Computed values

1. reaction RhCp(CO)2* → RhCp(CO)* + CO* on Rh(111) precovered with 5.1 H per nm², surface cell area 1.57 nm²: optB88-vdW//rev-vdW-DF2 (remark: the same calculation in rev-vdW-DF2 missed its lab check on clean surfaces' barriers) barrier height from the adsorbed reactant to the transition state 0.08 eV, apparent activation energy relative to the gas-phase reactant -3.05 eV, ΔE_TS relative to the clean surface (gas-phase reference for both) 0.08 eV
2. dissociation step *CH3C(CH3)NCCH2 → *CH3C(CH3)NC + *CH2 on the (111) facet of NiSi terminated by both Ni and Si: rev-vdW-DF2 (remark: this method missed its lab check) barrier height from the adsorbed reactant to the transition state 0.76 eV
3. reaction Zn(Me-amd)* → Zn* + Me-amd* on Ni(111), Me-amd: N,N'-dimethylacetamidinate: RPBE//rev-vdW-DF2 barrier height from the adsorbed reactant to the transition state 0.90 eV
4. the reaction SiH3Br* → SiH3* + Br* on Si-terminated tetragonal MoSi2(112): optB88-vdW//rev-vdW-DF2 (remark: the same calculation in rev-vdW-DF2 missed its lab check) barrier height from the adsorbed reactant to the transition state 0.30 eV, apparent activation energy relative to the gas-phase reactant -0.16 eV
5. the reaction BF* → B* + F* on Mo(110): rev-vdW-DF2 (remark: this method missed its lab check) barrier height from the adsorbed reactant to the transition state 1.44 eV
6. CH3C(O)CH2O(ads) → CH2C(O)CH2O(ads) + H(ads) on the Cu(111) surface: rev-vdW-DF2 (remark: this method missed its lab check) barrier height from the adsorbed reactant to the transition state 1.17 eV
7. reaction Ru(C2H5)Cp(CO)2* → Ru(CH3CH)Cp(CO)2* + H* on Ru(10-11): RPBE//rev-vdW-DF2 barrier height from the adsorbed reactant to the transition state 0.48 eV, apparent activation energy relative to the gas-phase reactant -0.21 eV
8. elementary step c-(CH2CHCHCHCHCH)* → C6H6* + H* over Ir(111): RPBE//rev-vdW-DF2 barrier height from the adsorbed reactant to the transition state 0.55 eV